{"formula": "amorphous SiO2 with 4.1 OH/nm²", "case": "reaction O-H* + TiBr4 → O-TiBr3* + HBr at a full inhibitor layer of (dimethylamino)trimethylsilane (bound by SiMe3(NMe2) + H* → SiC3H9* + C2H7N; 2.8 per nm²), 10 Pa gas pressure, 1.45 nm² cell", "xc": "transition-state theory on HSE06-D3(BJ)//r²SCAN+rVV10", "remark": "not checked against measurements; one patch of a glass that a learned potential made; the slab has a lower form; with estimated vibrations", "log10 of the net rate per site in s⁻¹, ignoring competing reactions (250 °C)": -15.6, "log10 of the net rate per site in s⁻¹, ignoring competing reactions (400 °C)": -12.4, "log10 of the net rate per site in s⁻¹, ignoring competing reactions (550 °C)": -10.3}
{"formula": "bare TiN(100) slab", "case": "tricarbonyl(trimethylenemethane)ruthenium adsorbed on a full inhibitor layer of diethyl sulfide (bound by Et2S → C2H5S* + C2H5*; 2.2 per nm²), 1.78 nm² of surface per supercell", "xc": "r²SCAN+rVV10", "shortest distance from the molecule's O to the surface's Ti [Å]": 2.27, "height of the precursor's Ru above the undisturbed layer's top heavy atom [Å]": 0.9, "net Bader charge of the adsorbed molecule [e]": -0.05}
{"formula": "amorphous HfO2 with 6.7 OH per nm²", "case": "reaction Mo(NMe2)4 → Mo(NMe2)3* + NMe2* (Mo(NMe2)4 = tetrakis(dimethylamido)molybdenum), 1.19 nm² cell, gas at 10 Pa", "xc": "transition-state theory on rev-vdW-DF2//r²SCAN+rVV10", "remark": "this method missed its lab check on sticking probabilities; a lower path may exist; a spin crossing wasn't calculated; a structure isn't fully relaxed; crowded by its periodic images; one patch of a glass that a learned potential made; other bonds change too; the path was followed in a higher electronic state; the product can fall back, so it assumes a further step that takes 1 s; with estimated vibrations", "log10 of the net rate per site in s⁻¹, ignoring competing reactions (150 °C)": -21.7, "log10 of the net rate per site in s⁻¹, ignoring competing reactions (250 °C)": -21.2, "log10 of the net rate per site in s⁻¹, ignoring competing reactions (350 °C)": -20.9, "log10 of the net rate per site in s⁻¹, ignoring competing reactions (450 °C)": -20.7}
{"formula": "clean Ru(0001) surface", "case": "reaction C3H7O* + H2O → iPrOH + OH* at a full inhibitor layer of isopropanol (bound by iPrOH → C3H7O* + ½ H2; 3.8 per nm²), 10 Pa gas pressure, 1.57 nm² cell", "xc": "transition-state theory on rev-vdW-DF2//r²SCAN+rVV10", "remark": "r2SCAN+rVV10 missed its lab check on layers' densities and losses; a structure isn't fully relaxed", "Arrhenius activation energy of desorption of the gaseous product (250 °C) [eV]": 0.56, "log10 of the rate constant of desorption of the gaseous product in s⁻¹ (250 °C)": 12.4}
{"formula": "clean W(110) surface", "case": "reaction HfCp2Cl2 → Hf(C5H5)2Cl* + Cl* (HfCp2Cl2 = dichlorobis(cyclopentadienyl)hafnium) at a full inhibitor layer of butanethiol (bound by BuSH → C4H9S* + ½ H2; 6.1 per nm²), 10 Pa gas pressure, 1.48 nm² cell", "xc": "transition-state theory on optB88-vdW//r²SCAN+rVV10", "remark": "not checked against measurements; a structure isn't fully relaxed; a surface atom is drawn up, over an unknown barrier; from a constrained structure, not a true saddle; its electronic state is in doubt; with estimated vibrations", "log10 of the rate constant of the reaction from the adsorbed state in s⁻¹ (250 °C)": -59.6}